Computed values

compound	space group	system	functional	remark	result
gaseous NbF4	-	name: niobium tetrafluoride	binary-encounter-Bethe (BEB) theory on Hartree-Fock orbitals with an ωB97M-V threshold	not checked against measurements; Hartree-Fock's electronic state may differ from DFT's	total electron-impact ionization cross section Q_ion(70 eV) 6.49 Å²; total electron-impact ionization cross section Q_ion(100 eV) 7.12 Å²; total electron-impact ionization cross section Q_ion(200 eV) 6.71 Å²; total electron-impact ionization cross section Q_ion(500 eV) 4.52 Å²; total electron-impact ionization cross section Q_ion(1000 eV) 2.90 Å²
substrate-free Hf0.5Zr0.5O2 film with a thickness of 8 cation layers, cut parallel to the (101) plane of the polar Pca21 crystal	-	polar c axis, alternating Hf and Zr planes, under +1.5% biaxial strain, clean surfaces	r2SCAN+rVV10	not checked against measurements; it may have no barrier to the lower form; only metastable	distance between cation planes 7 and 8, counting from the positively polarised side 1.532 angstrom
AlCl2(NH3) → AlCl2 + NH3 (gas phase)	-	-	B2GP-PLYP-D3(BJ)//ωB97X-D3(BJ)	not checked against measurements	energy required to break the bond at T = 0 K 1.15 eV
SiC	P63mc	slip by 1/3[-1100] on (0001), 4H polytype, in the glide set, with 10×10²⁰ free electrons per cm³	r2SCAN meta-GGA	-	Burgers vector magnitude of the slip 1.777 angstrom
amorphous ZrO2	-	reaction Zr-O + H2 → Zr-H + H-O of one molecule with one Zr-O bond, at one 2.02 Å bond picked as typical, with the attacked Zr bonded to 7 O, and the leaving O to 3 Zr at angles of 107° and 145° to the bond	r2SCAN+rVV10	this method missed its lab check on reaction energies; a learned potential made the glass; other bonds change too; the search is unsure in glasses with a metal; the attacked bond doesn't fully break	E(product) − E(empty glass) − E(free molecule) 1.25 eV
the gas-phase dissociative electron attachment e⁻ + WOCl4(C2H4) → WOCl3(C2H4) + Cl⁻	-	-	ωB97M-V//ωB97X-D3(BJ)	not checked against measurements	0 K thermochemical threshold energy -1.05 eV
a-InGaZnO4 at a low density of 5.24 g/cm³	-	O atom (bonded to 1 In, 1 Ga and 1 Zn at 1.82 to 2.05 Å), quenched structure 7, no defects	HSE06 on r2SCAN geometries	such values missed their lab check; a learned potential made the glass	¹⁷O NMR quadrupolar coupling parameter C_Q 5.08 MHz
silicon (100) surface in the 2×1 reconstruction with one hydrogen atom at each end of every dimer	-	etch step (*Si)2(*SiH)SiI + HI(g) → (*Si)2SiI2 + *SiH2 (HI breaking the Si-Si dimer bond), 1.18 nm² slab model	r2SCAN+rVV10	not checked against measurements	product energy minus the sum of the isolated reactant energies -0.15 eV
interstitial H at the (211) twin boundary in θ-CuAl2	-	1 solute atom per 0.74 nm²	RPBE	not checked against measurements	Rice-Wang change in work of separation per solute atom, solute left in its as-cleaved position (negative if embrittling) -0.30 eV
gas-phase reaction HfCp2Cl2 + B(OH)(OSiH3)2 → Hf(OB(OSiH3)2)Cp2Cl + HCl	-	second reactant: a molecular model of boron's hydroxyl; surface modeled: silica	ωB97X-D3(BJ)	-	distance between the newly bonded H and Cl atoms in the second product 1.28 angstrom; Mayer bond order of the second product's new hydrogen–chlorine bond 0.99
Ru(0001), with a full layer of H in fcc hollows	-	surface Ru atom (bonded to 2 H and 9 Ru; level with the adsorbate-free surface's top heavy atom; one of 3 alike) beside reacted atomic F (turned into HF (with H from the slab, with no bond to the surface)), coverage 0.99 per nm²	RPBE ΔSCF on r2SCAN+rVV10 geometries	its lab check passed, but had no case like this; other products may be lower	Ru 3d5/2 core-level binding energy relative to EF (calibrated against one experimental peak) 279.76 eV; ΔEB(Ru 3d5/2) relative to the substrate line -0.24 eV
V_O near the a-HfO2/a-InGaZn4O7 interface	-	at a depth of 0.6 Å in amorphous InGaZn4O7 from interface 1, with 1 Ga, 1 Hf and 1 Zn nearest neighbors	HSE06 hybrid DFT	one site in one model; shallow levels aren't counted; a nearby site is lower; a lower state of another sort isn't counted; includes a wider rearrangement of the stack; a lower structure may be missing	stable charge q between the valence and conduction band edges of a-InGaZn4O7 2 e